DFT results

At the rev-vdW-DF2 level, Pd in place of one Al atom in the top plane of the Al(111) surface shows a signed vertical distance of Pd above the clean slab's top atoms of -0.29 angstrom, a displacement Δr of Pd from its nominal lattice site of 0.29 angstrom, a nearest-neighbor Pd–Al distance of 2.62 angstrom, a QTAIM charge of Pd of -1.72 e and a maximal displacement magnitude among host atoms of 0.11 angstrom.